First-principles data

ordered K₀.₅Na₁.₅O [Imma, orthorhombic] by GGA-PBEsol => theoretical band gap 0.93 eV
CuZn₂Al [Pmmn, orthorhombic], (100) surface, d_slab = 6.4 Å by HSE06 => theoretical band gap 0.00 eV
LaPdGe2 [Cmcm], (001) surface, 4.4 Å film by HISS => theoretical band gap 0.00 eV
NaNiO2 [Pmmn] by LDA => theoretical band gap 0.00 eV
ordered Pb₂CdSe₂.₅Te₀.₅ [P3̄m1, trigonal], (101̄0) surface, d_slab = 3.7 Å by HSE06 => theoretical band gap 1.64 eV
PtPdNi₂Si₂ [P4mm, tetragonal] by vdW-DF2 => theoretical band gap 0.00 eV
RhNi₂Al₄ [C2/m, monoclinic] by GGA-PBEsol => theoretical band gap 0.00 eV
Al₂BP₂As [P3m1, trigonal] by PBEsol+D3(BJ) => theoretical band gap 0.99 eV
Ir2Co8NiPt [C2] by r²SCAN => theoretical band gap 0.00 eV
In₃TeF₇ [Cm, monoclinic] by GW (G0W0 from r²SCAN) => theoretical band gap 4.60 eV
ordered IrBiTe₀.₂₅S₀.₇₅ [R3, rhombohedral] by MS2 => theoretical band gap 0.57 eV
CaY2Pd [P4/mmm], (110) surface, 5.0 Å film by HSE06 => theoretical band gap 0.00 eV
BaPdO₃ [C2/m, monoclinic], (100) surface, d_slab = 9.7 Å by r²SCAN => theoretical band gap 1.81 eV
Ga₂S₃ [Cm, monoclinic] by GGA-PBEsol => theoretical band gap 1.39 eV [observed: Ga2S3 (Cc): band gap 3.2 eV]
Ta₂BSe₂ [R3̄m, rhombohedral], two-dimensional crystal, 3 monolayers by LDA (VWN) => theoretical band gap 0.00 eV
Sc₃RhCo₂Ge₃ [Amm2, orthorhombic], (010) surface, d_slab = 11.0 Å by HSE06 => theoretical band gap 0.00 eV
SbAlTe3 [P21/m], (010) surface, 8.1 Å film by HSE12s => theoretical band gap 1.70 eV
BaSrSbI [R3m, rhombohedral], (112̄0) surface, d_slab = 9.8 Å by MS1 => theoretical band gap 1.47 eV
MnFe₃Co [Cmmm, orthorhombic] by HISS => theoretical band gap 0.00 eV
La8AgCu2 [C2/m], (110) surface, 14.9 Å film by HSE06 => theoretical band gap 0.00 eV
FePtNi [C2, monoclinic], (100) surface, d_slab = 8.5 Å by r²SCAN => theoretical band gap 0.00 eV
RbTlIn₂I₂Cl₂ [P2/m, monoclinic] by HSE06 => theoretical band gap 2.78 eV
CaInF₆ [Fm3̄m, cubic], (001) surface, d_slab = 12.9 Å by GGA-PBEsol => theoretical band gap 0.00 eV
NiCuAl [Cmcm, orthorhombic], (010) surface, d_slab = 11.7 Å by HSEsol => theoretical band gap 0.00 eV
MgAuAg₃ [Cmcm, orthorhombic], (110) surface, d_slab = 7.9 Å by r²SCAN+SOC => theoretical band gap 0.00 eV
V₇Ru [I4/mmm, tetragonal], (100) surface, d_slab = 8.4 Å by HSE06 => theoretical band gap 0.00 eV
Cu2InGaSe2Te2 [C2], (100) surface, 14.7 Å film by PBEsol+D3 => theoretical band gap 0.93 eV
Ga₆Te₄SeS [Cm, monoclinic] by HSE12 => theoretical band gap 1.90 eV
SrLaAg₂Ge₂ [P3̄m1, trigonal] by r²SCAN+SOC => theoretical band gap 0.00 eV
ordered In₀.₆Ga₀.₄Sb [I4̄m2, tetragonal], (100) surface, d_slab = 4.5 Å by HSE06 => theoretical band gap 1.32 eV
Na3LuCl6 [R-3] by GGA-PBEsol => theoretical band gap 5.32 eV
LaCu₂InO₄ [P3̄m1, trigonal], (112̄0) surface, d_slab = 9.0 Å by HSE12s+SOC => theoretical band gap 1.95 eV